[r²SCAN] F impurity at the Sigma 11 (332) symmetric tilt boundary about [1-10] in fcc Cu, Γ = 1/1.20 atoms/nm² (remark: not checked against measurements): solute segregation energy at the as-cleaved fracture surface, no redistribution to more stable sites, relative to a substitutional site in bulk Cu (negative means attraction to the surface) = -1.73 eV